## wurtzite GaN (space group P63mc), pair made of scandium replacing gallium and iron replacing gallium (Sc_Ga–Fe_Ga), charge 0, spin 5/2, about C1 symmetry, nucleus: Ga with 4 N at 1.94 to 1.95 Å, 3.16 Å from the atom with the most spin, mean of 2 alike
DD-PBE0 on HSE06 geometries results
nuclear quadrupole coupling constant (NQCC) of gallium-69: 2.73 MHz
N↑ − N↓ in the atom's Voronoi cell: 0.010 electrons